Simulation summary

Calculations on CoCm₂(SO₄)₂(TeO₃)₂ [No. 2] with r²SCAN+U shifted to the HSE06 gap yield an index of refraction at 589 nm for light polarized 33° from the c-axis of 1.82, an index of refraction at 589 nm for light polarized 59° from the c-axis of 1.89 and an index of refraction at 589 nm along a principal axis tilted 25° from a of 1.91.

Calculations on LiCeIn₂Cl₆ [No. 12] with r²SCAN+U shifted to the HSE06 gap yield a n_b(589 nm) of 1.86, an index of refraction at 589 nm along a principal axis tilted 8° from a of 1.87 and a refractive index approximately perpendicular to (001) at a wavelength of 589 nm of 1.88.

Calculations on Fr₂ZnF₅ [No. 123] with r²SCAN shifted to the HSE06 gap yield an ordinary-ray index of refraction at a wavelength of 589 nm of 1.91 and an index of refraction for c-polarized light (589 nm) of 1.50.

With r²SCAN+rVV10 shifted to the HSE06 gap, we obtain for Cs2DyErSe4 [P-3m1] an ordinary-ray index of refraction at a wavelength of 589 nm of 2.45 and an index of refraction for c-polarized light (589 nm) of 2.36.

With r²SCAN+rVV10 shifted to the HSE06 gap, we obtain for Cs₃KAu₆S₅ [No. 157] an ordinary-ray index of refraction at a wavelength of 589 nm of 2.38 and an index of refraction for c-polarized light (589 nm) of 2.15.

Calculations on YAuOTe [No. 129] with r²SCAN shifted to the HSE06 gap yield an ordinary-ray index of refraction at a wavelength of 589 nm of 2.95 and an index of refraction for c-polarized light (589 nm) of 3.71.

With r²SCAN+rVV10 shifted to the HSE06 gap, we obtain for RbBe₂NpCl₈ [No. 148] an ordinary-ray index of refraction at a wavelength of 589 nm of 1.72 and an index of refraction for c-polarized light (589 nm) of 1.75.

With r²SCAN shifted to the HSE06 gap, we obtain for Ba2CaGa2O6 [I4/mmm] an ordinary-ray index of refraction at a wavelength of 589 nm of 2.02 and an index of refraction for c-polarized light (589 nm) of 1.96.

With r²SCAN shifted to the HSE06 gap+SOC, we obtain for Cs₂PbCl₄ [No. 139] an ordinary-ray index of refraction at a wavelength of 589 nm of 2.00 and an index of refraction for c-polarized light (589 nm) of 1.83.

With r²SCAN+U+rVV10 shifted to the HSE06 gap, we obtain for KFe₂Br₈ [No. 12] a refractive index along the a axis at 589 nm of 1.81, a n_b(589 nm) of 1.95 and a refractive index n for 589 nm light polarised normal to (001) of 2.54.

With r²SCAN+rVV10 shifted to the HSE06 gap, we obtain for Li₂Ga₂Te₃Se [No. 5] a n_b(589 nm) of 2.77, an index of refraction at 589 nm for light polarized 14° from the c-axis of 2.80 and an index of refraction at 589 nm along a principal axis tilted 13° from a of 2.85.

Calculations on Rb4Sn3Cl10 [I4/mmm] with r²SCAN+rVV10 shifted to the HSE06 gap yield an ordinary-ray index of refraction at a wavelength of 589 nm of 2.36 and an index of refraction for c-polarized light (589 nm) of 2.25.

Calculations on BaMg₂Ti₂O₇ [No. 44] with r²SCAN shifted to the HSE06 gap yield a refractive index along the a axis at 589 nm of 2.18, a n_b(589 nm) of 2.11 and an index of refraction for c-polarized light (589 nm) of 2.13.

Calculations on InSnS₂ [No. 2] with r²SCAN+rVV10 shifted to the HSE06 gap yield a refractive index n at 30° from [010] (λ = 589 nm) of 3.27, an index of refraction at 589 nm for light polarized 54° from the c-axis of 3.78 and an index of refraction at 589 nm for light polarized 51° from the c-axis of 3.94.

With r²SCAN+rVV10 shifted to the HSE06 gap, we obtain for C₁₀H₁₁ClO₃ [No. 9] an index of refraction at 589 nm along a principal axis tilted 46° from a of 1.62, a n_b(589 nm) of 1.82 and an index of refraction at 589 nm for light polarized 30° from the c-axis of 1.85.

With r²SCAN+rVV10 shifted to the HSE06 gap, we obtain for Cs₂TcCl₄F₂ [No. 12] an index of refraction at 589 nm along a principal axis tilted 50° from a of 1.70, an index of refraction at 589 nm for light polarized 39° from the c-axis of 1.88 and a refractive index n at 5° from [010] (λ = 589 nm) of 1.88.

With r²SCAN shifted to the HSE06 gap, we obtain for BaSbS₂F [No. 129] an ordinary-ray index of refraction at a wavelength of 589 nm of 2.05 and an index of refraction for c-polarized light (589 nm) of 2.77.

Calculations on RbSn2MoF8 [P-1] with r²SCAN+U shifted to the HSE06 gap yield an index of refraction at 589 nm along a principal axis tilted 28° from a of 1.70, a refractive index n at 32° from [010] (λ = 589 nm) of 1.74 and a refractive index n at 58° from [010] (λ = 589 nm) of 1.79.

Calculations on AgV(SO₄)₂ [No. 12] with r²SCAN+U shifted to the HSE06 gap yield an index of refraction at 589 nm along a principal axis tilted 19° from a of 1.72, a n_b(589 nm) of 1.78 and an index of refraction at 589 nm for light polarized 20° from the c-axis of 1.79.

With r²SCAN+U shifted to the HSE06 gap, we obtain for LiMnHP₂O₇ [No. 2] a refractive index n at 45° from [010] (λ = 589 nm) of 1.62, an index of refraction at 589 nm along a principal axis tilted 22° from a of 1.64 and an index of refraction at 589 nm for light polarized 48° from the c-axis of 1.67.

Calculations on HgCrPuO₆ [No. 14] with r²SCAN shifted to the HSE06 gap yield an index of refraction at 589 nm for light polarized 30° from the c-axis of 2.16, a n_b(589 nm) of 2.36 and an index of refraction at 589 nm along a principal axis tilted 43° from a of 2.50.

With r²SCAN shifted to the HSE06 gap, we obtain for LiBiSe₂ [No. 166] an ordinary-ray index of refraction at a wavelength of 589 nm of 4.22 and an index of refraction for c-polarized light (589 nm) of 3.89.

Calculations on Cs3AcBi2O6 [P-3m1] with r²SCAN+rVV10 shifted to the HSE06 gap yield an ordinary-ray index of refraction at a wavelength of 589 nm of 2.01 and an index of refraction for c-polarized light (589 nm) of 1.96.

Calculations on SrIn₂I₄ [No. 12] with r²SCAN+rVV10 shifted to the HSE06 gap yield an index of refraction at 589 nm along a principal axis tilted 4° from a of 2.36, a n_b(589 nm) of 2.40 and a refractive index approximately perpendicular to (001) at a wavelength of 589 nm of 2.67.

Calculations on NaPbBrF₂ [No. 99] with r²SCAN shifted to the HSE06 gap yield an ordinary-ray index of refraction at a wavelength of 589 nm of 1.87 and an index of refraction for c-polarized light (589 nm) of 1.75.

Calculations on CsTlZrF6 [P312] with r²SCAN shifted to the HSE06 gap yield an ordinary-ray index of refraction at a wavelength of 589 nm of 1.54 and an index of refraction for c-polarized light (589 nm) of 1.51.

Calculations on Bi2MgS4 [C2/m] with r²SCAN shifted to the HSE06 gap+SOC yield a refractive index n for 589 nm light polarised normal to (001) of 3.52, a refractive index along the a axis at 589 nm of 3.55 and a n_b(589 nm) of 3.94.

With r²SCAN shifted to the HSE06 gap, we obtain for Na₂TiPoO₆ [No. 146] an ordinary-ray index of refraction at a wavelength of 589 nm of 2.31 and an index of refraction for c-polarized light (589 nm) of 1.97.

With r²SCAN shifted to the HSE06 gap, we obtain for MgSc₂HfO₆ [No. 146] an ordinary-ray index of refraction at a wavelength of 589 nm of 1.99 and an index of refraction for c-polarized light (589 nm) of 1.94.

With r²SCAN+U shifted to the HSE06 gap, we obtain for SrNi₂F₈ [No. 5] a n_b(589 nm) of 1.68, an index of refraction at 589 nm for light polarized 12° from the c-axis of 1.76 and an index of refraction at 589 nm along a principal axis tilted 30° from a of 1.84.

Calculations on SrYbI4 [P2/m] with r²SCAN shifted to the HSE06 gap+SOC yield a refractive index at 589 nm normal to the bc plane of 1.88, an index of refraction for c-polarized light (589 nm) of 1.99 and a n_b(589 nm) of 1.99.

Calculations on Tb7PtI12 [R-3] with r²SCAN+rVV10 shifted to the HSE06 gap yield an ordinary-ray index of refraction at a wavelength of 589 nm of 2.23 and an index of refraction for c-polarized light (589 nm) of 2.18.